Computed values

B-O bond-breaking reaction in wet etching of borosilicate glass (modeled as a B(OH)2-OSi(OH)3 cluster) by aqueous H3PO4, no added explicit water, 1 mol L⁻¹ etchant, associative reaction path by DLPNO-CCSD(T)/CBS//B3LYP-D4 plus ωB97M-V/SMD solvation (remark: this method missed its lab check; the change with temperature is unreliable) -> log10 k (Eyring, per bond, k in s⁻¹, 80 °C, 1 M etchant) 2.8, log10 k (Eyring, per bond, k in s⁻¹, 160 °C, 1 M etchant) 3.0
aqueous cleavage of the Si-H bond of SiH-H on an edge of a ten-atom cage cut from silicon and capped with H, as on a (100) face (a cluster model of silicon) by water (helped by NH3), associative pathway, 3 additional explicit waters, etchant concentration 1 mol/L by LC-ωPBE-D3(BJ)/SMD//B3LYP-D4 (remark: this method missed its lab check; the change with temperature is unreliable) -> log10 k (Eyring, per bond, k in s⁻¹, 80 °C, 1 M etchant) -2.2
aqueous cleavage of the Si-C bond of Si(OH)2-CH2 in the ring Si(OH)2CH2(SiH2CH2)2 (a cluster model of SiC or SiCO) by HF2⁻, associative pathway, 3 additional explicit waters, etchant concentration 1 mol/L by LC-ωPBE-D3(BJ)/SMD//B3LYP-D4 (remark: this method missed its lab check; the change with temperature is unreliable) -> log10 k (Eyring, per bond, k in s⁻¹, 80 °C, 1 M etchant) -14.5
wet-chemical oxidation of the Ge-Ge bond in the germanium model cluster Ge(OH)3-GeH3 by aqueous H2O2 containing HCl, stepwise oxidation by 1 molar preassociated etchant with 3 added explicit waters by ωB97M-V/C-PCM//B3LYP-D4 (remark: this method missed its lab check; the change with temperature is unreliable; a lower path may exist; ωB97M-V's barriers for Ge and SiGe are far above those from measured etch rates) -> per-bond log10 TST rate (rate in s⁻¹) for 1 M preassociated etchant at T = 80 °C -3.7
the aqueous cleavage of the Si-Si bond of SiH2-SiH2 in the ring SiH2(SiH2)5 (a cluster model of amorphous silicon) by F⁻, 3 further explicit waters, etchant at 1 mol/L, associative path by LC-ωPBE-D3(BJ)/SMD//B3LYP-D4 (remark: this method missed its lab check; the change with temperature is unreliable) -> log10 k (Eyring, per bond, k in s⁻¹, 80 °C, 1 M etchant) -5.8
the aqueous cleavage of the Si-Si bond of SiF2-Si on an edge of a ten-atom cage cut from silicon and capped with H, as on a (100) face (a cluster model of silicon) by water (helped by H3PO4), 3 further explicit waters, etchant at 1 mol/L, associative path by LC-ωPBE-D3(BJ)/SMD//B3LYP-D4 (remark: this method missed its lab check; the change with temperature is unreliable) -> log10 k (Eyring, per bond, k in s⁻¹, 80 °C, 1 M etchant) -2.8, log10 k (Eyring, per bond, k in s⁻¹, 160 °C, 1 M etchant) -2.0
H3PO4 cleavage of the Si–O bond at a Si(OH)–O corner of an otherwise H-terminated Si4O6 cage, a SiO2 cluster model, in water, associative pathway, 3 additional explicit waters, etchant concentration 1 mol/L by ωB97M-V/C-PCM//B3LYP-D4 (remark: this method missed its lab check; the change with temperature is unreliable) -> log10 k (Eyring, per bond, k in s⁻¹, 80 °C, 1 M etchant) 2.2, log10 k (Eyring, per bond, k in s⁻¹, 160 °C, 1 M etchant) 2.1
cleavage of the Al–O bond of Al(OH)2(H2O)–OSi(OH)3, a molecular model of aluminum silicate, by H2O2 in aqueous solution with retention of the O–O linkage, 3 additional explicit water molecules, 1 M etchant, pathway in which the metal first binds the incoming group by LC-ωPBE-D3(BJ)/SMD//B3LYP-D4 (remark: this method missed its lab check; the change with temperature is unreliable; the metal has fewer neighbors than in many solids, so may react far more easily than its film; the metal may hold too few waters; ωB97M-V's barriers on metals are below measured ones; forms with a further bridge, which can be much lower, were left out) -> log10 k (Eyring, per bond, k in s⁻¹, 80 °C, 1 M etchant) 4.5
the aqueous cleavage of the Ge-Si bond of GeH2F-SiH3 (a cluster model of SiGe) by F⁻, 3 further explicit waters, etchant at 1 mol/L, direct path with no adduct by ωB97M-V/C-PCM//B3LYP-D4 (remark: this method missed its lab check; the change with temperature is unreliable; ωB97M-V's barriers for Ge and SiGe are far above those from measured etch rates) -> log10 k (Eyring, per bond, k in s⁻¹, 80 °C, 1 M etchant) -8.3
the aqueous cleavage of the Si-Si bond of Si(OH)-Si at a corner of a ten-atom cage cut from silicon and capped with H, as on a (111) face (a cluster model of silicon) by water (helped by NH3), 3 further explicit waters, etchant at 1 mol/L, direct path with no adduct by ωB97M-V/C-PCM//B3LYP-D4 (remark: this method missed its lab check; the change with temperature is unreliable) -> log10 k (Eyring, per bond, k in s⁻¹, 80 °C, 1 M etchant) 2.4
Si–N bond cleavage in Si(OH)3-NHSi(OH)3 (a silicon nitride cluster model) by HF2⁻ with NH4⁺ in aqueous solution, 3 extra explicit H2O, [preassociated etchant] = 1 M, associative mechanism by ωB97M-V/C-PCM//B3LYP-D4 (remark: this method missed its lab check; the change with temperature is unreliable; ωB97M-V's Si-N barriers are far below those from measured etch rates) -> per-bond log10 TST rate (rate in s⁻¹) for 1 M preassociated etchant at T = 80 °C 2.5
the aqueous cleavage of the Si-O bond of Si(OH)2-O in the ring Si(OH)2O(SiH2O)4 (a cluster model of SiO2) by HF2⁻, 3 further explicit waters, etchant at 1 mol/L, associative path by PBE0-D3(BJ)/SMD//B3LYP-D4 (remark: this method missed its lab check; the change with temperature is unreliable; rough, as its top isn't a saddle) -> log10 k (Eyring, per bond, k in s⁻¹, 80 °C, 1 M etchant) 4.6
neutral Ge–Si bond hydrolysis in Ge(SiH3)(OH)2–SiH3 (SiGe cluster model) in water, associative mechanism, in pure water, 4 extra water molecules treated explicitly by LC-ωPBE-D3(BJ)/SMD//B3LYP-D4 (remark: this method missed its lab check; the change with temperature is unreliable; ωB97M-V's barriers for Ge and SiGe are far above those from measured etch rates) -> common logarithm of the transition-state theory (TST) rate per bond per second in pure water at 80 °C -13.0, common logarithm of the transition-state theory (TST) rate per bond per second in pure water at 160 °C -10.1
aqueous-phase silicon–oxygen bond scission by H3PO4 with H3O⁺ participation in silicon oxynitride modeled as the Si(NH2)3-OSiH3 cluster, 3 extra explicit H2O, [preassociated etchant] = 1 M, associative mechanism by ωB97M-V/C-PCM//B3LYP-D4 (remark: this method missed its lab check; the change with temperature is unreliable; probably overstates the barrier, as another protonated group would leave first) -> per-bond log10 TST rate (rate in s⁻¹) for 1 M preassociated etchant at T = 80 °C 0.2, per-bond log10 TST rate (rate in s⁻¹) for 1 M preassociated etchant at T = 160 °C 2.5
aqueous cleavage of the Si-C bond of Si(OH)2-CH2 in the ring Si(OH)2CH2(SiH2CH2) (a cluster model of SiC or SiCO) by acid hydrolysis with H3O⁺, 3 additional explicit water molecules, 1 M etchant, direct pathway without adduct formation by ωB97M-V/C-PCM//B3LYP-D4 (remark: this method missed its lab check; the change with temperature is unreliable; probably too high, as the hydronium must stay beside the bond) -> log10 k (Eyring, per bond, k in s⁻¹, 80 °C, 1 M etchant) -5.3, log10 k (Eyring, per bond, k in s⁻¹, 160 °C, 1 M etchant) -3.7
the aqueous cleavage of the Ga-O bond of GaCl2(H2O)-OGa(OH)2(H2O) (a cluster model of Ga2O3) by H3PO4, 3 further explicit waters, etchant at 1 mol/L, a path on which the metal first binds the new group by PBE0-D3(BJ)/SMD//B3LYP-D4 (remark: this method missed its lab check; the change with temperature is unreliable; a structure keeps a stray imaginary mode; the metal has fewer neighbors than in many solids, so may react far more easily than its film; the metal may hold too few waters; ωB97M-V's barriers on metals are below measured ones; forms with a further bridge, which can be much lower, were left out) -> log10 k (Eyring, per bond, k in s⁻¹, 80 °C, 1 M etchant) 7.1, log10 k (Eyring, per bond, k in s⁻¹, 160 °C, 1 M etchant) 7.9
Ge-Si bond oxidation by H2O2 + HCl in water (SiGe, cluster model Ge(SiH3)2(OH)-SiH3), stepwise oxidation by 1 molar preassociated etchant with 3 added explicit waters by PBE0-D3(BJ)/SMD//B3LYP-D4 (remark: this method missed its lab check; the change with temperature is unreliable; ωB97M-V's barriers for Ge and SiGe are far above those from measured etch rates) -> per-bond log10 TST rate (rate in s⁻¹) for 1 M preassociated etchant at T = 80 °C -0.7
H3O⁺-mediated Ga–O bond hydrolysis in GaF2(H2O)–OGa(OH)2(H2O) (Ga2O3 cluster model) in aqueous solution, reactants plus 3 explicit H2O, etchant conc. 1 M, hydrolysis route by PBE0-D3(BJ)/SMD//B3LYP-D4 (remark: this method missed its lab check; the change with temperature is unreliable; the metal has fewer neighbors than in many solids, so may react far more easily than its film; the metal may hold too few waters; ωB97M-V's barriers on metals are below measured ones; forms with a further bridge, which can be much lower, were left out) -> log10 k (Eyring, per bond, k in s⁻¹, 80 °C, 1 M etchant) 6.3
hydrolysis of the silicon-oxygen (Si-O) bond of the SiO2 model cluster Si(OSiH3)3-OH in water, promoted by NH4⁺, associative pathway, 3 additional explicit waters, etchant concentration 1 mol/L by r²SCAN-D4/SMD//B3LYP-D4 (remark: this method missed its lab check; the change with temperature is unreliable) -> log10 k (Eyring, per bond, k in s⁻¹, 80 °C, 1 M etchant) -0.5
aqueous cleavage of the Sn-O bond of Sn(OH)3-OIn(OH)2(H2O) (a cluster model of an oxide of In, Ga, Zn or Sn, such as IGZO or ITO) by HCl, 3 more waters included explicitly, 1 mol dm⁻³ etchant with its components already associated, metal first takes up the new ligand by PBE0-D3(BJ)/SMD//B3LYP-D4 (remark: this method missed its lab check; the change with temperature is unreliable; the metal has fewer neighbors than in many solids, so may react far more easily than its film; the metal may hold too few waters; ωB97M-V's barriers on metals are below measured ones; forms with a further bridge, which can be much lower, were left out) -> per-bond log10 TST rate (rate in s⁻¹) for 1 M preassociated etchant at T = 80 °C 6.0
the aqueous cleavage of the Si-O bond of Si(OH)F2-OSiH3 (a cluster model of SiO2) by H3PO4, 4 further explicit waters, etchant at 1 mol/L, associative path by LC-ωPBE-D3(BJ)/SMD//B3LYP-D4 (remark: this method missed its lab check; the change with temperature is unreliable) -> log10 k (Eyring, per bond, k in s⁻¹, 80 °C, 1 M etchant) 3.7, log10 k (Eyring, per bond, k in s⁻¹, 160 °C, 1 M etchant) 3.6
H3O⁺-mediated Ge–O bond hydrolysis in Ge(OH)3–OGe(OH)3 (GeO2 cluster model) in aqueous solution, associative pathway, 2 additional explicit waters, etchant concentration 1 mol/L by PBE0-D3(BJ)/SMD//B3LYP-D4 (remark: this method missed its lab check; the change with temperature is unreliable; probably too high, as the hydronium must stay beside the bond) -> log10 k (Eyring, per bond, k in s⁻¹, 80 °C, 1 M etchant) 4.7, log10 k (Eyring, per bond, k in s⁻¹, 160 °C, 1 M etchant) 4.5
aqueous cleavage of the Si-B bond of SiF3-BH3⁻ (a cluster model of boron-doped silicon) by F⁻, associative pathway, 3 additional explicit waters, etchant concentration 1 mol/L by PBE0-D3(BJ)/SMD//B3LYP-D4 (remark: this method missed its lab check; the change with temperature is unreliable; continuum solvation is poor at so high a charge) -> log10 k (Eyring, per bond, k in s⁻¹, 80 °C, 1 M etchant) -8.8
aqueous oxidation of the Ge-Ge bond of Ge(OH)2-Ge on an edge of a ten-atom cage cut from germanium and capped with H, as on a (100) face (a cluster model of germanium) by H2O2, oxidation in a single elementary step, 1 molar etchant, 3 more waters included explicitly by LC-ωPBE-D3(BJ)/SMD//B3LYP-D4 (remark: this method missed its lab check; the change with temperature is unreliable; ωB97M-V's barriers for Ge and SiGe are far above those from measured etch rates) -> log10 k (Eyring, per bond, k in s⁻¹, 80 °C, 1 M etchant) -11.1